Crystal & Symmetry & Case & Theory & Change in net magnetic moment per vacancy [μ_B] \\
\hline
Pb$_{2}$B$_{2}$O$_{5}$ & P1 & neutral O-site vacancy & r²SCAN & 0.00 \\
ScPd$_{2}$Sb & Fm$\bar{3}$m & neutral Pd-site vacancy & r²SCAN & 0.00 \\
defect chalcopyrite CdAl$_{2}$Te$_{4}$ & I$\bar{4}$ & neutral Te-site vacancy & r²SCAN+rVV10 & 0.00 \\
Cs$_{2}$SiSe$_{4}$ & C2/m & neutral Se-site vacancy & r²SCAN+rVV10 & 0.00 \\
CsSbSe$_{2}$ & P2$_{1}$/c & neutral Sb-site vacancy & r²SCAN+rVV10 & 1 \\
strontium zincate (SrZnO$_{2}$) & Pnma & neutral O-site vacancy & r²SCAN & 0.00 \\
corundum-type Mg$_{4}$Ta$_{2}$O$_{9}$ & P$\bar{3}$c1 & neutral O-site vacancy & r²SCAN & 0.00 \\
Ti4GaN2 & P63/mmc & neutral N vacancy & r²SCAN & 0.00 \\